Computed values

Formula, Space group, Case, Method, Result
BeCdSn2As4, "I-4, No. 82", -, r²SCAN+rVV10, mean atomic volume 24.8 Å3/atom
Ba6TeSe2S3, "C2/m, No. 12", holes in the valence band, r²SCAN + SOC, thermopower at 600 K for a doping level of 1e+18 cm⁻³ 575 uV/K; thermopower at 600 K for a doping level of 1e+19 cm⁻³ 377 uV/K; thermopower at 600 K for a doping level of 1e+20 cm⁻³ 188 uV/K; thermopower at 600 K for a doping level of 1e+21 cm⁻³ 64 uV/K
SrCaMg2Sn2, "P3m1, No. 156", holes in the valence band, HSE06 + SOC, thermopower at 900 K for a doping level of 1e+18 cm⁻³ -50 uV/K; thermopower at 900 K for a doping level of 1e+19 cm⁻³ -49 uV/K; thermopower at 900 K for a doping level of 1e+20 cm⁻³ -37 uV/K; thermopower at 900 K for a doping level of 1e+21 cm⁻³ 52 uV/K
infinite-layer LaNiO2, -, calculated at 300 K, r²SCAN+U, κL along a 7.3 W/m-K; lattice thermal conductivity along the b axis 7.3 W/m-K; lattice part of the thermal conductivity along c 6.1 W/m-K